Simulation summary

H diffusion along the coincidence interface of Mo(110) with N-terminated wurtzite AlN(000-1), surface cell ratio 6:5, misorientation 19.5°, ε1 = 1.4% and ε2 = -0.6% in AlN by DFT (r2SCAN) (remark: this method missed its lab check; an idealized interface) => segregation energy relative to the most stable site in bulk Mo (negative = favourable) -0.57 eV
Langmuir–Hinshelwood step Ni(tmeda)Cl2* + AlH3* → Ni(tmeda)Cl* + AlH3Cl* on Al-terminated Ni2Al3(10-11), tmeda: tetramethylethylenediamine by RPBE//rev-vdW-DF2 (remark: an earlier saddle may be higher) => E_TS − E_IS, with the reactants adsorbed separately as the initial state 0.59 eV
OZn, Zn-site Os (Os_Zn), charge +1, spin 3/2, about Cs symmetry, nucleus: O with 3 Zn at 1.95 to 1.97 Å and 1 Os at 2.25 Å, 2.25 Å from the atom with the most spin by r2SCAN on HSE06 geometries (remark: the ground state is unsure) => ¹⁷O quadrupolar coupling constant C_Q 1.48 MHz, net unpaired spin inside the atomic Voronoi polyhedron 0.171 electrons
amorphous gallium-zinc oxide (2:1 Ga:Zn), O atom (bonded to 3 Ga and 1 Zn; 2.95 Å from the defect) at interstitial H (charge -1; as H on metal; nearest metals Ga at 1.5 Å, Zn at 2.4 Å, Ga at 2.5 Å, Ga at 2.9 Å and Ga at 3.3 Å) by HSE06 on r2SCAN geometries (remark: such values missed their lab check; a learned potential made the glass; usually not the lowest form at this charge) => ¹⁷O quadrupole coupling constant (C_Q) -2.87 MHz
cassiterite (O2Sn), Sn-site Co (Co_Sn), charge +1, spin 1, about C2v symmetry, nucleus: Sn with 6 O at 2.05 to 2.11 Å, 3.7 Å from the atom with the most spin, mean of 4 alike by r2SCAN on HSE06 geometries (remark: the ground state is unsure) => net unpaired spin inside the atomic Voronoi polyhedron -0.001 electrons
the aqueous cleavage of the Si-N bond of Si(NHSiH3)(OH)2-NHSiH3 (a cluster model of silicon nitride) by HO2⁻ (keeping its O-O bond), 3 further explicit waters, etchant at 1 mol/L, associative path by LC-ωPBE-D3(BJ)/SMD//B3LYP-D4 (remark: this method missed its lab check) => ΔG of the reactant complex vs. separated reactants (25 °C) -7.5 kJ/mol, first transition-state free energy referenced to the reactants at infinite separation (silicon–oxygen bond formation, 25 °C) 35.3 kJ/mol, relative Gibbs energy of intermediate 1 (adduct, 25 °C, separated reactants = 0) 17.7 kJ/mol, TS2 free energy referenced to the free reactants (H-transfer step, T = 25 °C) 51.7 kJ/mol, Gibbs free energy of the second intermediate (adduct) relative to the separated reactants at 25 °C 29.4 kJ/mol, relative Gibbs energy of TS3 (Si-N scission, 25 °C, separated reactants = 0) 34.6 kJ/mol
isolated Au adatom on the bare RuO2(110) surface, adsorption only, no surface reaction by r2SCAN+rVV10 (remark: this method missed its lab check; the slab's magnetism may be an artefact) => energy gain on adsorption of an isolated atom, E(slab) + E(free atom) − E(adatom/slab) 1.88 eV
Sb substituting for one Ti atom at a depth of 0.8 Å in Si/Ti-terminated TiSi(210), axes b < c < a, Sb relaxes off the site by r2SCAN+rVV10 on rescaled rev-vdW-DF2 geometries (remark: the same calculation in rev-vdW-DF2 missed its lab check on pure metals) => formation energy of substitutional Sb at the Ti site relative to SbH3(g) − 3/2 H2(g) and Ti(s) 1.09 eV, solute segregation energy (zero at the corresponding site 5.1 Å deep, negative where this site is more stable) -2.94 eV
aqueous cleavage of the Si-O bond of Si(CH3)2-O in the ring Si(CH3)2O(SiH2O) (a cluster model of a low-k organosilicate) by water (helped by H3PO4), 3 added explicit waters, c(etchant) = 1 mol/L, along the associative path by PBE0-D3(BJ)/SMD//B3LYP-D4 (remark: this method missed its lab check) => ΔG of the reactant complex vs. separated reactants (25 °C) 19.4 kJ/mol, relative Gibbs energy of the intermediate adduct (25 °C, separated reactants taken as zero) 35.1 kJ/mol, ΔG(TS2, Si–O cleavage + 2 H transfers) vs. separated reactants at 25 °C 44.1 kJ/mol
Si(SiH3)3-H + HO2⁻ reaction (aqueous Si-H oxidation, cluster model of Si), non-concerted oxidation, 1 mol dm⁻³ etchant, no further explicit water molecules by DLPNO-CCSD(T)/CBS//B3LYP-D4 plus ωB97M-V/SMD solvation (remark: this method missed its lab check; B3LYP-D4 and ωB97M-V disagree, so the saddle may be misplaced; with so few waters the barrier may be far off) => Gibbs free energy barrier at 25 °C (largest rise from the reactants or any preceding minimum) 49.6 kJ/mol, log10 of the Eyring rate constant per bond (s⁻¹) at 25 °C and 1 M etchant 4.1
O vacancy with 2 F atoms added near the interface between amorphous SiO2 and β-Ga2O3(-201), site 1.0 Å deep in the β-Ga2O3 layer from interface 1 by DFT (r2SCAN) (remark: one site in one model; the same calculation in HSE06 missed its lab check) => (+1/0) CTL referenced to the VBM of β-Ga2O3 0.13 eV
monoclinic ZrO2 (space group P21/c), N on O's site next to Ti on Zr's site, charge 0, spin 1/2, on the O site with 3 Zr at a mean 2.09 Å, about C1 symmetry, nucleus: O with 1 Ti at 1.86 Å and 2 Zr at 2.15 to 2.22 Å, 2.66 Å from the atom with the most spin by hybrid DFT (HSE06) (remark: this charge is never the stable one) => smallest-magnitude principal value of the ¹⁷O hyperfine tensor -3.41 MHz, principal component of A(¹⁷O) with the second-largest magnitude -4.03 MHz, largest-magnitude principal value of the ¹⁷O hyperfine tensor -31.6 MHz, core correction A_1c to the ¹⁷O Fermi-contact hyperfine coupling 7.97 MHz
substitutional W–V_Al pair diffusion along the Σ3 (112)[1-10] symmetric tilt grain boundary in CsCl-type IrAl by DFT (r2SCAN) (remark: not checked against measurements; may depend on the cell's width; not relaxed in its magnetic state) => segregation energy referenced to the identical defect in bulk IrAl (negative values favor segregation) -0.71 eV
germanium-doped GaSb (F-43m) with a dopant concentration of 2.7×10²⁰ atoms/cm³ (1.56% of the antimony replaced), neutral dopants in a periodic supercell, lattice constants fixed at the undoped r2SCAN+rVV10 values, without SOC by TASK on r2SCAN geometries (remark: not checked against measurements) => free-hole density normalized to the dopant density (p/N_dop) 1
m-HfO2, O-site S adjacent to Hf-site W (S_O–W_Hf), charge +2, on the O site with 3 Hf at 2.04 to 2.14 Å, atom: Hf with 6 O at 2.03 to 2.26 Å and 1 S at 2.58 Å, 2.6 Å from the defect by HSE06 ΔSCF on r2SCAN geometries (remark: such values missed their lab check, which had only other elements; the frozen core may make Hf's shifts 10 to 20% too large) => Hf 4f XPS chemical shift relative to the defect-free host 0.38 eV
[VOF(OH)2(H2O)]- in aqueous media, trigonal-bipyramidal geometry, spin doublet by ωB97M-V/SMD//B3LYP-D4 with 12 explicit outer waters => net intrinsic atomic orbital charge of the outer-sphere water molecules -0.23 e